Simulation summary

When the reaction Ir(acac)(CO)2* → Ir(acac)(CO)* + CO* on Ir(211) precovered with 7.7 CO per nm² (1.82 nm² cell, acac: acetylacetonate) is calculated with harmonic transition-state theory on optB88-vdW//rev-vdW-DF2 (remark: the same calculation in rev-vdW-DF2 missed its lab check on clean surfaces' barriers; may be too fast, as any rise to the separated fragments isn't counted), the common logarithm of the reaction probability per surface collision from the gas phase at 300 °C, layer blocking not included is 0.0.

We ran harmonic transition-state theory on RPBE//rev-vdW-DF2 on the reaction Ti(N(CH3)2)3(Cp)* → Ti(N(CH3)2)3* + (Cp)* on Si-terminated C54-TiSi2(111) precovered with 4.4 I per nm² (1.82 nm² cell) (remark: the layer rearranges into a higher form than its reference, and a lower one may exist; only an estimate, as no saddle converged; may be too fast, as any rise to the separated fragments isn't counted) and found that its common logarithm of the reaction probability per surface collision from the gas phase at 300 °C, layer blocking not included is -38.7.

We ran harmonic transition-state theory on RPBE//rev-vdW-DF2 on Si2H6(ads) → SiH3SiH2(ads) + H(ads) on MoSi2(112) (tetragonal, Si termination, Cl precoverage 4.8 nm⁻²) (surface cell area 1.24 nm²) (remark: the surface itself rearranges; the layer rearranges into a higher form than its reference, and a lower one may exist; any barrier to entering the layer is left out; only an estimate, as no saddle converged) and found that its common logarithm of the reaction probability per surface collision from the gas phase at 300 °C, layer blocking not included is -17.4.

We ran harmonic transition-state theory on optB88-vdW//rev-vdW-DF2 on the reaction NiCp(NO)* → Ni(cyclo[CCHCHCHCH])(NO)* + H* on Al/Ni-terminated NiAl(110) precovered with 3.0 (Cp) per nm² (surface cell area 1.64 nm²) (remark: the same calculation in rev-vdW-DF2 missed its lab check on clean surfaces' barriers; any barrier to entering the layer is left out; may be too fast, as any rise to the separated fragments isn't counted) and found that its common logarithm of the reaction probability per surface collision from the gas phase at 300 °C, layer blocking not included is -3.6.

When the decomposition of surface-bound CH3CH2I to surface-bound CH2CH2I and H on Mo(110) with 3.6 coadsorbed PF3 per nm² (surface cell area 1.12 nm²) is calculated with harmonic transition-state theory on rev-vdW-DF2 (remark: this method missed its lab check on clean surfaces' barriers; any barrier to entering the layer is left out; the saddle is mainly another motion than the bond's breaking; further bonds break past the saddle), the common logarithm of the reaction probability per surface collision from the gas phase at 300 °C, layer blocking not included is 0.0.

When the bond scission step IrCl(CO)3* → Ir(CO)3* + Cl* on the Al/Ir-terminated (110) facet of IrAl at an initial coverage of 7.8 H* per nm² (surface cell area 1.02 nm²) is calculated with harmonic transition-state theory on RPBE//rev-vdW-DF2 (remark: may be too fast, as any rise to the separated fragments isn't counted), the common logarithm of the reaction probability per surface collision from the gas phase at 300 °C, layer blocking not included is 0.0.

We ran harmonic transition-state theory on RPBE//rev-vdW-DF2 on the reaction Ru(cod)(CO)3* → Ru(cyclo[CCH2CH2CHCHCH2CH2CH])(CO)3* + H* on Ru(0001) precovered with 1.3 cod per nm² (1.59 nm² cell, cod: 1,5-cyclooctadiene) (remark: only an estimate, as no saddle converged; may be too fast, as any rise to the separated fragments isn't counted) and found that its common logarithm of the reaction probability per surface collision from the gas phase at 300 °C, layer blocking not included is -5.0.

When bond scission in Ta(CH3)3Cl2* to give Ta(CH3)2Cl2* and CH3* on Si-terminated TaSi2(10-12) with a pre-existing I adlayer of 6.5 atoms per nm² (surface cell area 1.53 nm²) is calculated with harmonic transition-state theory on rev-vdW-DF2 (remark: this method missed its lab check on clean surfaces' barriers; the surface itself rearranges; the layer rearranges into a higher form than its reference, and a lower one may exist; the search may have missed a lower arrangement of the layer; only an estimate, as no saddle converged; may be too fast, as any rise to the separated fragments isn't counted), the common logarithm of the reaction probability per surface collision from the gas phase at 300 °C, layer blocking not included is -18.9.

When the reaction Rh(C2H4)2(acac)* → Rh(CH3C(O)CHC(CH2)O)(C2H4)2* + H* on Rh(111) precovered with 15.9 Zn per nm² (1.57 nm² cell, acac: acetylacetonate) is calculated with harmonic transition-state theory on RPBE//rev-vdW-DF2 (remark: may be too fast, as any rise to the separated fragments isn't counted), the base-10 logarithm of the reactive sticking coefficient at 300 °C is -30.6.

We ran harmonic transition-state theory on RPBE//rev-vdW-DF2 on the reaction Cu(iPr-amd)* → Cu(CH3CH(CH2)NC(CH3)NCH(CH3)CH3)* + H* on Al-terminated θ-CuAl2(001) precovered with 3.8 CH3 per nm² (1.83 nm² cell, iPr-amd: N,N'-diisopropylacetamidinate) (remark: the surface itself rearranges; the search may have missed a lower arrangement of the layer; may be too fast, as any rise to the separated fragments isn't counted) and found that its common logarithm of the reaction probability per surface collision from the gas phase at 300 °C, layer blocking not included is -1.0.

We ran harmonic transition-state theory on r2SCAN+rVV10//rev-vdW-DF2 on the reaction RhCl(CO)2* → Rh(CO)2* + Cl* on Si-terminated MnP-type RhSi(011) (axes b < a < c) precovered with 7.6 CH3 per nm² (surface cell area 1.58 nm²) (remark: the same calculation in rev-vdW-DF2 missed its lab check on clean surfaces' barriers; the barrier may be too high, as the path starts above the reactants' lowest state; the layer rearranges into a higher form than its reference, and a lower one may exist; the search may have missed a lower arrangement of the layer; may be too fast, as any rise to the separated fragments isn't counted) and found that its common logarithm of the reaction probability per surface collision from the gas phase at 300 °C, layer blocking not included is 0.0.

When the decomposition of surface-bound SiH2Cl2 to surface-bound SiH2Cl and Cl on Si-terminated PtSi(011) (b < a < c) bearing an Pt precoverage of 17.7 per nm² (surface cell area 1.58 nm²) is calculated with harmonic transition-state theory on r2SCAN+rVV10//rev-vdW-DF2 (remark: the same calculation in rev-vdW-DF2 missed its lab check on clean surfaces' barriers; the path may rise further; only an estimate, as no saddle converged; further bonds break past the saddle), the base-10 logarithm of the reactive sticking coefficient at 300 °C is 0.0.

When the reaction Si2Cl6* → 2 SiCl3* on Ni-terminated δ-Ni2Si(100) (axes b < a < c) precovered with 1.9 PF3 per nm² (surface cell area 1.05 nm²) is calculated with harmonic transition-state theory on r2SCAN+rVV10//rev-vdW-DF2 (remark: the same calculation in rev-vdW-DF2 missed its lab check on clean surfaces' barriers; close to its periodic image, so may depend on the cell's size; any barrier to entering the layer is left out; only an estimate, as no saddle converged), the common logarithm of the reaction probability per surface collision from the gas phase at 300 °C, layer blocking not included is 0.0.

When AlH(CH3)2* → AlH(CH3)* + CH3* on Al-terminated Al3Ta(110) with 8.6 CH3 nm⁻² preadsorbed (surface cell area 1.4 nm²) is calculated with harmonic transition-state theory on optB88-vdW//rev-vdW-DF2 (remark: the same calculation in rev-vdW-DF2 missed its lab check on clean surfaces' barriers; the layer has a lower arrangement that the search missed; the surface itself rearranges; the layer rearranges into a higher form than its reference, and a lower one may exist; any barrier to entering the layer is left out; only an estimate, as no saddle converged; may be too fast, as any rise to the separated fragments isn't counted; a reactant or product has no intact minimum), the common logarithm of the reaction probability per surface collision from the gas phase at 300 °C, layer blocking not included is -8.6.

When the reaction SiH2Cl2* → SiH2Cl* + Cl* on Si-terminated IrSi(011) (axes b < a < c) precovered with 7.6 Si per nm² (1.57 nm² cell) is calculated with harmonic transition-state theory on RPBE//rev-vdW-DF2, the base-10 logarithm of the reactive sticking coefficient at 300 °C is -11.7.

We ran harmonic transition-state theory on RPBE//rev-vdW-DF2 on the elementary step SiH4* → SiH3* + H* on the Si-terminated (111) surface of NiSi2 at a preadsorbed Si coverage of 15.6 nm⁻² (surface cell area 1.15 nm²) and found that its base-10 logarithm of the reactive sticking coefficient at 300 °C is -11.4.

We ran harmonic transition-state theory on optB88-vdW//rev-vdW-DF2 on the reaction Si3H8* → SiH3SiH2SiH2* + H* on Si-terminated NbSi2(10-12) precovered with 7.8 CH3O per nm² (1.53 nm² cell) (remark: the same calculation in rev-vdW-DF2 missed its lab check on clean surfaces' barriers; the barrier may be too high, as the path starts above the reactants' lowest state; the surface itself rearranges; the layer rearranges into a higher form than its reference, and a lower one may exist) and found that its common logarithm of the reaction probability per surface collision from the gas phase at 300 °C, layer blocking not included is -17.8.

We ran harmonic transition-state theory on RPBE//rev-vdW-DF2 on the reaction CoCp(CO)2* → CoCp(CO)* + CO* on Co/Si-terminated CoSi(100) precovered with 15.4 H per nm² (1.56 nm² cell) (remark: the barrier may be too high, as the path starts above the reactants' lowest state; may be too fast, as any rise to the separated fragments isn't counted) and found that its common logarithm of the reaction probability per surface collision from the gas phase at 300 °C, layer blocking not included is -17.1.

When the reaction Si3H8* → SiH3SiHSiH3* + H* on Si-terminated CoSi2(111) precovered with 2.7 Me-amd per nm² (1.49 nm² cell, Me-amd: N,N'-dimethylacetamidinate) is calculated with harmonic transition-state theory on RPBE//rev-vdW-DF2 (remark: the layer has a lower arrangement that the search missed; the surface itself rearranges; the layer rearranges into a higher form than its reference, and a lower one may exist), the common logarithm of the reaction probability per surface collision from the gas phase at 300 °C, layer blocking not included is -18.1.

When the reaction Al(N(CH3)2)3* → Al(N(CH3)2)2* + N(CH3)2* on Al-terminated RuAl(100) precovered with 14.9 Al per nm² (surface cell area 1.61 nm²) is calculated with harmonic transition-state theory on RPBE//rev-vdW-DF2 (remark: the layer is metastable; may be too fast, as any rise to the separated fragments isn't counted), the base-10 logarithm of the reactive sticking coefficient at 300 °C is -6.5.

When the splitting of surface-bound Si3H8 into surface-bound SiH3SiHSiH3 and H on the Ni/Si-terminated (111) face of NiSi already carrying 2.6 PF3 adsorbates per square nanometer (surface cell area 1.16 nm²) is calculated with harmonic transition-state theory on rev-vdW-DF2 (remark: this method missed its lab check on clean surfaces' barriers; any barrier to entering the layer is left out), the common logarithm of the reaction probability per surface collision from the gas phase at 300 °C, layer blocking not included is -2.5.

When the splitting of surface-bound H2O into surface-bound OH and H on the Al/Rh-terminated (110) face of RhAl already carrying 3.0 AlCl adsorbates per square nanometer (surface cell area 1.01 nm²) is calculated with harmonic transition-state theory on RPBE//rev-vdW-DF2 (remark: the search may have missed a lower arrangement of the layer; any barrier to entering the layer is left out), the common logarithm of the reaction probability per surface collision from the gas phase at 300 °C, layer blocking not included is -6.7.